{"formula": "amorphous In-Ga-Zn-O (In:Ga:Zn = 3:1:1)", "case": "O atom (neighbours In at 2.12 Å (which has 4 O), In at 2.13 Å (4 O), In at 2.28 Å (6 O), In at 2.40 Å (6 O); 2.31 Å from the defect) at an O vacancy (charge +2; the missing O was bonded to 2 In and 2 Zn; nearest metals Zn at 2.1 Å, In at 2.2 Å, In at 2.4 Å, Zn at 3.1 Å and In at 3.8 Å), 1 eV broadening, energies calibrated against the measured ZnO peak", "xc": "r²SCAN with a full core hole", "remark": "not checked against measurements; a learned potential made the glass", "oxygen K-edge photoabsorption cross section at peak 1 of 3 [Mb]": 1.11, "maximum cross-section σ_max of O K-edge absorption peak 2 of 3 [Mb]": 0.73, "σ_peak (O K-edge XAS, peak 3 of 3) [Mb]": 0.71}
{"formula": "amorphous In-Ga-Zn-O (In:Ga:Zn = 1:1:2)", "case": "O atom (neighbours Ga at 1.83 Å (which has 4 O), Zn at 1.92 Å (4 O), Zn at 1.92 Å (4 O); 3.45 Å from the defect) at an O vacancy (charge +2; the missing O was bonded to 4 Zn; nearest metals Zn at 2.2 Å, Zn at 2.5 Å, Zn at 2.6 Å, Ga at 3.3 Å and Ga at 3.6 Å), 1 eV broadening, energies calibrated against the measured ZnO peak", "xc": "LAK with a full core hole on r²SCAN geometries", "remark": "not checked against measurements; a learned potential made the glass", "oxygen K-edge photoabsorption cross section at peak 1 of 2 [Mb]": 1.23, "maximum cross-section σ_max of O K-edge absorption peak 2 of 2 [Mb]": 0.47}
{"formula": "a-InGaZnO4 (cooling rate 3 K/ps)", "case": "O atom (neighbours Ga at 1.93 Å (which has 4 O), In at 2.11 Å (5 O), In at 2.20 Å (5 O)), pristine, quenched model 6, 1 eV broadening, energies calibrated against the measured ZnO peak", "xc": "LAK with a full core hole on r²SCAN geometries", "remark": "not checked against measurements; a learned potential made the glass", "oxygen K-edge photoabsorption cross section at peak 1 of 5 [Mb]": 0.74, "maximum cross-section σ_max of O K-edge absorption peak 2 of 5 [Mb]": 0.68, "σ_peak (O K-edge XAS, peak 3 of 5) [Mb]": 0.84, "O K-edge absorption cross section at the 4th of 5 peaks [Mb]": 0.71, "O K-edge absorption cross section at the 5th of 5 peaks [Mb]": 0.38}
{"formula": "amorphous In-Zn mixed oxide with a molar In-to-Zn ratio of 2:1", "case": "O atom (neighbours Zn at 1.98 Å (which has 5 O), In at 2.06 Å (5 O), In at 2.24 Å (6 O)), pristine, quenched model 3, 1 eV broadening, energies calibrated against the measured ZnO peak", "xc": "r²SCAN with half a core hole", "remark": "not checked against measurements; a learned potential made the glass", "oxygen K-edge photoabsorption cross section at peak 1 of 3 [Mb]": 0.87, "maximum cross-section σ_max of O K-edge absorption peak 2 of 3 [Mb]": 0.91, "σ_peak (O K-edge XAS, peak 3 of 3) [Mb]": 0.80}
{"formula": "amorphous In-Ga-Zn oxide (In:Ga:Zn = 3:1:2)", "case": "O atom (of a hydroxyl; neighbours Zn at 2.01 Å (which has 4 O), Ga at 2.04 Å (5 O), Zn at 2.23 Å (5 O); H at 0.987 Å; 0.99 Å from the defect) at interstitial H (charge +1; as a hydroxyl; nearest metals In at 2.5 Å, Zn at 2.5 Å, Zn at 2.5 Å, Ga at 2.7 Å and Ga at 3.0 Å), 1 eV broadening, energy scale calibrated to ZnO's measured peak", "xc": "r²SCAN with a full core hole", "remark": "not checked against measurements; a learned potential made the glass", "oxygen K-edge photoabsorption cross section at peak 1 of 3 [Mb]": 1.20, "maximum cross-section σ_max of O K-edge absorption peak 2 of 3 [Mb]": 1.15, "σ_peak (O K-edge XAS, peak 3 of 3) [Mb]": 0.88}
{"formula": "amorphous In-Ga-Zn-O (In:Ga:Zn = 2:3:1)", "case": "O atom (neighbours Ga at 1.82 Å (which has 4 O), Ga at 1.85 Å (5 O), In at 2.22 Å (6 O)), pristine, quenched model 3, 1 eV broadening, energies calibrated against the measured ZnO peak", "xc": "LAK with a full core hole on r²SCAN geometries", "remark": "not checked against measurements; a learned potential made the glass", "oxygen K-edge photoabsorption cross section at peak 1 of 2 [Mb]": 0.94, "maximum cross-section σ_max of O K-edge absorption peak 2 of 2 [Mb]": 0.98}
{"formula": "amorphous In-Ga-Zn-O (In:Ga:Zn = 3:2:1)", "case": "mean spectrum of 8 random O atoms, pristine, quenched model 6, 1 eV broadening, energies calibrated against the measured ZnO peak", "xc": "LAK with a full core hole on r²SCAN geometries", "remark": "not checked against measurements; a learned potential made the glass", "oxygen K-edge photoabsorption cross section at peak 1 of 2 [Mb]": 0.84, "maximum cross-section σ_max of O K-edge absorption peak 2 of 2 [Mb]": 0.61}
{"formula": "amorphous In-Ga-Zn-O (In:Ga:Zn = 1:1:4)", "case": "O atom (neighbours Ga at 1.81 Å (which has 4 O), Zn at 1.95 Å (4 O), Zn at 1.95 Å (4 O)), pristine, quenched model 5, 1 eV broadening, energies calibrated against the measured ZnO peak", "xc": "r²SCAN with a full core hole", "remark": "not checked against measurements; a learned potential made the glass", "oxygen K-edge photoabsorption cross section at peak 1 of 3 [Mb]": 1.06, "maximum cross-section σ_max of O K-edge absorption peak 2 of 3 [Mb]": 0.51, "σ_peak (O K-edge XAS, peak 3 of 3) [Mb]": 0.50}
{"formula": "amorphous In-Zn mixed oxide with a molar In-to-Zn ratio of 1:2", "case": "O atom (neighbours Zn at 2.02 Å (which has 4 O), Zn at 2.04 Å (4 O), In at 2.09 Å (5 O), In at 2.16 Å (6 O)), pristine, quenched model 1, 1 eV broadening, energies calibrated against the measured ZnO peak", "xc": "LAK with a full core hole on r²SCAN geometries", "remark": "not checked against measurements; a learned potential made the glass", "oxygen K-edge photoabsorption cross section at peak 1 of 3 [Mb]": 1.21, "maximum cross-section σ_max of O K-edge absorption peak 2 of 3 [Mb]": 0.88, "σ_peak (O K-edge XAS, peak 3 of 3) [Mb]": 0.39}
{"formula": "amorphous In-Ga oxide (In:Ga = 2:1)", "case": "mean spectrum of 8 random O atoms, defect-free, quenched sample 2, 1 eV broadening, energy scale calibrated to ZnO's measured peak", "xc": "r²SCAN with a full core hole", "remark": "not checked against measurements; a learned potential made the glass", "oxygen K-edge photoabsorption cross section at peak 1 of 2 [Mb]": 0.96, "maximum cross-section σ_max of O K-edge absorption peak 2 of 2 [Mb]": 0.75}
{"formula": "amorphous Ga-Zn mixed oxide with a molar Ga-to-Zn ratio of 5:1", "case": "O atom (neighbours Zn at 1.89 Å (which has 3 O), Ga at 1.91 Å (5 O), Ga at 1.94 Å (6 O)), pristine, quenched model 6, 1 eV broadening, energies calibrated against the measured ZnO peak", "xc": "LAK with a full core hole on r²SCAN geometries", "remark": "not checked against measurements; a learned potential made the glass", "oxygen K-edge photoabsorption cross section at peak 1 of 4 [Mb]": 0.95, "maximum cross-section σ_max of O K-edge absorption peak 2 of 4 [Mb]": 0.76, "σ_peak (O K-edge XAS, peak 3 of 4) [Mb]": 0.80, "O K-edge absorption cross section at the 4th of 4 peaks [Mb]": 0.31}
{"formula": "amorphous In-Ga-Zn-O (In:Ga:Zn = 10:1:1)", "case": "O atom (neighbours Ga at 1.99 Å (which has 5 O), In at 2.10 Å (5 O), In at 2.16 Å (5 O), In at 2.48 Å (6 O)), pristine, quenched model 6, 1 eV broadening, energies calibrated against the measured ZnO peak", "xc": "r²SCAN with half a core hole", "remark": "not checked against measurements; a learned potential made the glass", "oxygen K-edge photoabsorption cross section at peak 1 of 2 [Mb]": 1.07, "maximum cross-section σ_max of O K-edge absorption peak 2 of 2 [Mb]": 1.26}
{"formula": "amorphous In-Ga mixed oxide with a molar In-to-Ga ratio of 1:1", "case": "O atom (of a hydroxyl; neighbours Ga at 2.03 Å (which has 5 O), Ga at 2.10 Å (5 O), In at 2.31 Å (6 O); H at 0.971 Å; 0.97 Å from the defect) at interstitial H (charge +1; as a hydroxyl; nearest metals Ga at 2.5 Å, In at 2.6 Å, Ga at 2.6 Å, Ga at 2.7 Å and In at 2.8 Å), 1 eV broadening, energies calibrated against the measured ZnO peak", "xc": "LAK with a full core hole on r²SCAN geometries", "remark": "not checked against measurements; a learned potential made the glass; includes a lasting rearrangement of the glass", "oxygen K-edge photoabsorption cross section at peak 1 of 3 [Mb]": 1.50, "maximum cross-section σ_max of O K-edge absorption peak 2 of 3 [Mb]": 0.73, "σ_peak (O K-edge XAS, peak 3 of 3) [Mb]": 0.74}
{"formula": "amorphous In-Ga-Zn-O (In:Ga:Zn = 1:3:2)", "case": "O atom (neighbours Ga at 1.82 Å (which has 4 O), Ga at 1.83 Å (4 O), Zn at 1.97 Å (4 O)), pristine, quenched model 5, 1 eV broadening, energies calibrated against the measured ZnO peak", "xc": "r²SCAN with a full core hole", "remark": "not checked against measurements; a learned potential made the glass", "oxygen K-edge photoabsorption cross section at peak 1 of 2 [Mb]": 1.33, "maximum cross-section σ_max of O K-edge absorption peak 2 of 2 [Mb]": 0.46}
{"formula": "amorphous In-Ga mixed oxide with a molar In-to-Ga ratio of 1:2", "case": "O atom (neighbours Ga at 1.82 Å (which has 4 O), Ga at 2.07 Å (6 O), In at 2.12 Å (6 O)), pristine, quenched model 2, 1 eV broadening, energies calibrated against the measured ZnO peak", "xc": "r²SCAN with half a core hole", "remark": "not checked against measurements; a learned potential made the glass", "oxygen K-edge photoabsorption cross section at peak 1 of 3 [Mb]": 0.77, "maximum cross-section σ_max of O K-edge absorption peak 2 of 3 [Mb]": 1.04, "σ_peak (O K-edge XAS, peak 3 of 3) [Mb]": 1.09}
{"formula": "amorphous In-Zn mixed oxide with a molar In-to-Zn ratio of 1:3", "case": "O atom (neighbours In at 2.16 Å (which has 5 O), In at 2.21 Å (5 O), In at 2.32 Å (5 O), Zn at 2.48 Å (5 O); 1.65 Å from the defect) at an O vacancy (charge +2; the missing O was bonded to 3 In and 1 Zn; nearest metals In at 2.0 Å, Zn at 2.3 Å, In at 2.4 Å, In at 2.7 Å and In at 3.5 Å), 1 eV broadening, energies calibrated against the measured ZnO peak", "xc": "LAK with a full core hole on r²SCAN geometries", "remark": "not checked against measurements; a learned potential made the glass; includes a lasting rearrangement of the glass", "oxygen K-edge photoabsorption cross section at peak 1 of 3 [Mb]": 0.89, "maximum cross-section σ_max of O K-edge absorption peak 2 of 3 [Mb]": 0.77, "σ_peak (O K-edge XAS, peak 3 of 3) [Mb]": 0.71}
{"formula": "amorphous Ga-Zn mixed oxide with a molar Ga-to-Zn ratio of 1:1", "case": "O atom (neighbours Ga at 1.87 Å (which has 5 O), Zn at 1.93 Å (4 O), Zn at 2.00 Å (3 O); 3.2 Å from the defect) at an O vacancy (charge 0; the missing O was bonded to 1 Ga and 3 Zn; nearest metals Zn at 1.6 Å, Zn at 1.6 Å, Zn at 1.9 Å, Ga at 2.2 Å and Ga at 3.2 Å), 1 eV broadening, energies calibrated against the measured ZnO peak", "xc": "r²SCAN with a full core hole", "remark": "not checked against measurements; a learned potential made the glass", "oxygen K-edge photoabsorption cross section at peak 1 of 3 [Mb]": 0.89, "maximum cross-section σ_max of O K-edge absorption peak 2 of 3 [Mb]": 0.98, "σ_peak (O K-edge XAS, peak 3 of 3) [Mb]": 0.53}
{"formula": "amorphous In-Ga mixed oxide with a molar In-to-Ga ratio of 1:5", "case": "O atom (neighbours Ga at 1.86 Å (which has 4 O), Ga at 1.92 Å (5 O), In at 2.12 Å (5 O); 3.59 Å from the defect) at an O vacancy (charge 0; the missing O was bonded to 1 In and 2 Ga; nearest metals Ga at 1.5 Å, In at 1.8 Å, Ga at 2.3 Å, Ga at 3.2 Å and Ga at 3.4 Å), 1 eV broadening, energies calibrated against the measured ZnO peak", "xc": "LAK with a full core hole on r²SCAN geometries", "remark": "not checked against measurements; a learned potential made the glass", "oxygen K-edge photoabsorption cross section at peak 1 of 3 [Mb]": 0.90, "maximum cross-section σ_max of O K-edge absorption peak 2 of 3 [Mb]": 0.93, "σ_peak (O K-edge XAS, peak 3 of 3) [Mb]": 0.44}
{"formula": "amorphous In-Zn mixed oxide with a molar In-to-Zn ratio of 5:1", "case": "mean spectrum of 8 random O atoms, pristine, quenched model 7, 1 eV broadening, energies calibrated against the measured ZnO peak", "xc": "r²SCAN with a full core hole", "remark": "not checked against measurements; a learned potential made the glass", "oxygen K-edge photoabsorption cross section at peak 1 of 2 [Mb]": 0.95, "maximum cross-section σ_max of O K-edge absorption peak 2 of 2 [Mb]": 0.68}
{"formula": "amorphous Ga-Zn mixed oxide with a molar Ga-to-Zn ratio of 1:2", "case": "O atom (of a hydroxyl; neighbours Zn at 2.04 Å (which has 4 O), Zn at 2.05 Å (4 O), Zn at 2.12 Å (4 O); H at 0.979 Å; 0.98 Å from the defect) at interstitial H (charge +1; as a hydroxyl; nearest metals Zn at 2.3 Å, Zn at 2.4 Å, Ga at 2.5 Å, Zn at 2.5 Å and Zn at 2.5 Å), 1 eV broadening, energies calibrated against the measured ZnO peak", "xc": "LAK with a full core hole on r²SCAN geometries", "remark": "not checked against measurements; a learned potential made the glass", "oxygen K-edge photoabsorption cross section at peak 1 of 2 [Mb]": 1.23, "maximum cross-section σ_max of O K-edge absorption peak 2 of 2 [Mb]": 1.29}
{"formula": "amorphous In-Ga-Zn-O (In:Ga:Zn = 2:1:3)", "case": "O atom (neighbours Zn at 2.00 Å (which has 4 O), In at 2.05 Å (5 O), In at 2.13 Å (6 O), Zn at 2.18 Å (5 O)), pristine, quenched model 6, 1 eV broadening, energies calibrated against the measured ZnO peak", "xc": "LAK with a full core hole on r²SCAN geometries", "remark": "not checked against measurements; a learned potential made the glass", "oxygen K-edge photoabsorption cross section at peak 1 of 2 [Mb]": 1.04, "maximum cross-section σ_max of O K-edge absorption peak 2 of 2 [Mb]": 1.17}
{"formula": "amorphous Ga-Zn oxide (Ga:Zn = 1:5)", "case": "O atom (neighbours Ga at 1.84 Å (which has 4 O), Zn at 1.99 Å (5 O), Zn at 1.99 Å (4 O), Zn at 2.11 Å (5 O)), defect-free, quenched sample 3, 1 eV broadening, energy scale calibrated to ZnO's measured peak", "xc": "r²SCAN with a full core hole", "remark": "not checked against measurements; a learned potential made the glass", "oxygen K-edge photoabsorption cross section at peak 1 of 2 [Mb]": 1.08, "maximum cross-section σ_max of O K-edge absorption peak 2 of 2 [Mb]": 0.64}
{"formula": "amorphous Ga-Zn mixed oxide with a molar Ga-to-Zn ratio of 2:1", "case": "O atom (neighbours Ga at 1.81 Å (which has 4 O), Zn at 1.93 Å (4 O), Zn at 1.95 Å (4 O)), pristine, quenched model 7, 1 eV broadening, energies calibrated against the measured ZnO peak", "xc": "r²SCAN with half a core hole", "remark": "not checked against measurements; a learned potential made the glass", "oxygen K-edge photoabsorption cross section at peak 1 of 3 [Mb]": 1.12, "maximum cross-section σ_max of O K-edge absorption peak 2 of 3 [Mb]": 0.80, "σ_peak (O K-edge XAS, peak 3 of 3) [Mb]": 0.50}
{"formula": "amorphous In-Ga mixed oxide with a molar In-to-Ga ratio of 3:1", "case": "O atom (neighbours In at 2.09 Å (which has 5 O), In at 2.14 Å (6 O), In at 2.20 Å (6 O), In at 2.31 Å (6 O)), pristine, quenched model 8, 1 eV broadening, energies calibrated against the measured ZnO peak", "xc": "r²SCAN with a full core hole", "remark": "not checked against measurements; a learned potential made the glass", "oxygen K-edge photoabsorption cross section at peak 1 of 2 [Mb]": 1.17, "maximum cross-section σ_max of O K-edge absorption peak 2 of 2 [Mb]": 0.91}